Calculated properties

| compound | symmetry | case | theory | remark | result | experimental value |
|---|---|---|---|---|---|---|
| SnZrBr<sub>6</sub> (tin zirconium bromide) | #148 | (11-20) face, film 10.2 angstroms in thickness | rMS-RPBEl | - | ionization energy 6.58 eV | - |
| La<sub>3</sub>NPBi | #11 | - | r²SCAN+SOC | doubtful: it includes the strain energy of another functional's geometry | formation energy -1.52 eV/atom | - |
| CuCo2As2O8 | P-1 | (001) surface, 12.4 Å film | HISS | - | theoretical band gap 4.09 eV | - |
| Nb-Co compound NbCo | #62 | (010) face, film 5.9 angstroms in thickness | mBEEF | doubtful: it includes the strain energy of another functional's geometry | surface energy 2.63 J/m2 | - |
| In-Cu-Au-Sn compound InCu<sub>3</sub>Au<sub>4</sub>Sn<sub>4</sub> | #12 | (100) face, film 6.6 angstroms in thickness | DFT-HSE06 | doubtful: the k-mesh, or the interpolation on it, may be too coarse | work function 4.25 eV | - |
| SrGeF | - | slab model of the (11-20) surface, slab thickness of about 8 Å, indexed in the ordered cell, Ge atoms nearest the surface replaced with Si | DFT-r2SCAN | - | electron affinity 2.86 eV | - |
| Pb<sub>3</sub>Si<sub>3</sub>C<sub>4</sub>Ge<sub>2</sub> | #8 | - | PET-OMat-S (machine-learned potential) | - | formation energy 0.71 eV/atom | - |
| BiCrO3 | Pnma | Sn substituting for Bi, 1 in 8 | DFT-HSE06 | not the ground state | theoretical widest gap near the Fermi level 1.111 eV; theoretical gap between filled and empty levels 1.111 eV; net spin moment of the cell 23 μB; largest spin moment on one atom 2.597 μB | undoped BiCrO3 (C2/c): band gap = 2.7 eV (approximate value) |